Q: What does r²SCAN+U+rVV10 give for NaLi2TiBr6 (space group P1, triclinic)?
A: The valence band effective density of states N_v at 300 K is 1.7e+20 cm⁻³, the VB1–VB2 splitting in the spin channel of the VBM is 0.93 eV and the energy separation between the spin-up and spin-down valence-band maxima is 1.00 eV.

Task: estimate the r2SCAN result for TlNp(SO4)2 (space group C2/m, monoclinic).
Answer: valence band effective density of states N_v at 300 K 1.3e+21 cm⁻³, VB1–VB2 splitting in the spin channel of the VBM 0.08 eV and energy separation between the spin-up and spin-down valence-band maxima 2.93 eV

Task: estimate the r²SCAN+rVV10 result for CsIn2NpI6 (space group R3, rhombohedral).
Answer: valence band effective density of states N_v at 300 K 7.1e+18 cm⁻³, VB1–VB2 splitting in the spin channel of the VBM 0.21 eV and energy separation between the spin-up and spin-down valence-band maxima 0.14 eV

Task: estimate the r²SCAN+U result for Mg4NiO5 (space group C2/m, monoclinic).
Answer: valence band effective density of states N_v at 300 K 1.2e+20 cm⁻³, VB1–VB2 splitting in the spin channel of the VBM 0.00 eV and energy separation between the spin-up and spin-down valence-band maxima 0.50 eV

Q: What does r²SCAN+rVV10 give for Ca3PuBr8 (space group R-3m, rhombohedral)?
A: The valence band effective density of states N_v at 300 K is 1.5e+21 cm⁻³ and the VB1–VB2 splitting in the spin channel of the VBM is 0.00 eV.

Q: What does r²SCAN+rVV10 give for C24H26Co (space group P-1, triclinic)?
A: The valence band effective density of states N_v at 300 K is 2.4e+20 cm⁻³, the VB1–VB2 splitting in the spin channel of the VBM is 1.05 eV and the energy separation between the spin-up and spin-down valence-band maxima is 0.69 eV.

Task: estimate the r2SCAN result for Li6Rh2O7 (space group P-1).
Answer: valence band effective density of states N_v at 300 K 7.4e+19 cm⁻³, VB1–VB2 splitting in the spin channel of the VBM 0.25 eV and energy separation between the spin-up and spin-down valence-band maxima 0.25 eV

Q: What does r²SCAN+U give for Mn(PO4)(OH) (space group P-1, triclinic)?
A: The valence band effective density of states N_v at 300 K is 1.4e+20 cm⁻³, the VB1–VB2 splitting in the spin channel of the VBM is 0.20 eV and the energy separation between the spin-up and spin-down valence-band maxima is 0.06 eV.

Task: estimate the r2SCAN result for Rb3GdF6 (space group C2/m, monoclinic).
Answer: valence band effective density of states N_v at 300 K 2.4e+21 cm⁻³, VB1–VB2 splitting in the spin channel of the VBM 0.00 eV and energy separation between the spin-up and spin-down valence-band maxima 0.81 eV

Q: What does r2SCAN give for Li3NpV2Se6 (space group P-1, triclinic)?
A: The valence band effective density of states N_v at 300 K is 6.5e+19 cm⁻³, the VB1–VB2 splitting in the spin channel of the VBM is 0.12 eV and the energy separation between the spin-up and spin-down valence-band maxima is 0.75 eV.

Task: estimate the r²SCAN+rVV10 result for K2PuSbTe4 (space group P2/m, monoclinic).
Answer: valence band effective density of states N_v at 300 K 2e+20 cm⁻³, VB1–VB2 splitting in the spin channel of the VBM 0.00 eV and energy separation between the spin-up and spin-down valence-band maxima 0.40 eV

Q: What does r²SCAN+U give for Rb2GaVF6 (space group R-3m, rhombohedral)?
A: The valence band effective density of states N_v at 300 K is 2.5e+21 cm⁻³, the VB1–VB2 splitting in the spin channel of the VBM is 0.00 eV and the energy separation between the spin-up and spin-down valence-band maxima is 0.61 eV.

Task: estimate the r²SCAN+U+rVV10 result for Cs3Ti2Br9 (space group Cmc21).
Answer: valence band effective density of states N_v at 300 K 4.3e+20 cm⁻³, VB1–VB2 splitting in the spin channel of the VBM 0.00 eV and energy separation between the spin-up and spin-down valence-band maxima 1.08 eV

Q: What does r²SCAN+U give for NaCoH2BP2O9 (space group P21/c)?
A: The valence band effective density of states N_v at 300 K is 5.7e+20 cm⁻³, the VB1–VB2 splitting in the spin channel of the VBM is 0.00 eV and the energy separation between the spin-up and spin-down valence-band maxima is 0.51 eV.

Task: estimate the r²SCAN+U result for RbCo(SeO4)2 (space group P-1, triclinic).
Answer: valence band effective density of states N_v at 300 K 2.4e+20 cm⁻³, VB1–VB2 splitting in the spin channel of the VBM 0.01 eV and energy separation between the spin-up and spin-down valence-band maxima 0.05 eV

Q: What does r²SCAN+U give for RbNiSbF6 (space group P3, trigonal)?
A: The valence band effective density of states N_v at 300 K is 5.9e+20 cm⁻³, the VB1–VB2 splitting in the spin channel of the VBM is 0.91 eV and the energy separation between the spin-up and spin-down valence-band maxima is 0.06 eV.